{"formula": "CdZn7Se2Te6", "sg": "Pmm2", "case": "+0.8% biaxial strain in the (010) plane", "xc": "r2SCAN", "εs": 10.7}
{"formula": "MgCd2S3", "sg": "P-3m1, No. 164", "case": "+4.5% biaxial strain in (0001), no Poisson relaxation", "xc": "r2SCAN", "εs": 50.4}
{"formula": "CdZn3SeTe3", "sg": "Amm2, No. 38", "xc": "r2SCAN", "εs": 10.5}
{"formula": "Mg2ZrS3O", "sg": "Cm, No. 8", "xc": "r2SCAN", "εs": 13.0}
{"formula": "cubic perovskite strontium metasilicate", "case": "pressure: 5 GPa", "xc": "r²SCAN+D4", "εs": 17.2, "measured": "SrSiO3 (C2/c) at ambient pressure: static permittivity = 7 (approximate value)"}
{"formula": "ZnGa2STe2Se", "sg": "P1, No. 1", "case": "+1.6% biaxial strain in (100), no Poisson relaxation", "xc": "PBEsol", "remark": "doubtful", "εs": 12.3}
{"formula": "K2AlGaTe4", "sg": "I-42m, No. 121", "xc": "r2SCAN", "εs": 9.4}
{"formula": "KRbH2F4", "sg": "I422, No. 97", "case": "pressure: 8 GPa", "xc": "LDA", "εs": 4.8}
{"formula": "VBiO5", "sg": "C2/c, No. 15", "xc": "PBEsol", "remark": "doubtful", "εs": 14.2}
{"formula": "Hg3PbSe4", "sg": "P-43m", "xc": "GAM", "remark": "doubtful", "εs": 22.5}
{"formula": "famatinite-type InGa3N4", "xc": "PBEsol", "remark": "doubtful", "εs": 11.7}
{"formula": "AgCu2PS4", "sg": "Pmn21, No. 31", "case": "ε_biax = -0.8% in the (001) plane", "xc": "r2SCAN", "εs": 9.5}
{"formula": "Ca4H6BrCl", "sg": "C2/m, No. 12", "xc": "PBEsol", "εs": 13.8}
{"formula": "LiCu2VS4", "sg": "P-42m, No. 111", "xc": "PBEsol", "remark": "doubtful", "εs": 6.4}
{"formula": "Cs2Rb2Li2BiSb", "sg": "Pm, No. 6", "xc": "PBEsol", "remark": "doubtful", "εs": 12.5}
{"formula": "NaBeSb", "sg": "P63/mmc, No. 194", "xc": "LDA", "εs": 14.9}
{"formula": "Rb2TiBr4Cl2", "sg": "I4/mmm, No. 139", "xc": "PBEsol", "εs": 9.6}
{"formula": "magnesium germanium arsenide", "sg": "I-42d, No. 122", "xc": "r2SCAN", "remark": "doubtful", "εs": 12.1}
{"formula": "lithium phosphide", "sg": "Pm-3n, No. 223", "xc": "PBEsol", "remark": "doubtful", "εs": 16.5}
{"formula": "Sr2NF", "sg": "R-3m", "xc": "PBEsol", "εs": 24.7}
{"formula": "K2NiF4-type dicalcium silicate", "case": "ε_biax = +2% in the (100) plane", "xc": "r²SCAN+D4", "εs": 16.4}
{"formula": "LiScSn2O6", "sg": "R3", "xc": "PBEsol", "εs": 14.6}
{"formula": "Cu2B2S3Se", "sg": "C2, No. 5", "xc": "PBEsol", "εs": 10.1}
{"formula": "BaSrICl3", "sg": "R3m", "xc": "r2SCAN", "εs": 6.8}